Simulation summary

1. SnZrLa [No. 139]: DFT (r2SCAN) size of the spin moment per lanthanum atom with spin-orbit interaction included 0.29 Bohr magnetons, size of the spin moment per zirconium atom with spin-orbit interaction included 0.70 Bohr magnetons, net μ$_{spin}$ (SOC) 1.83 μB per formula unit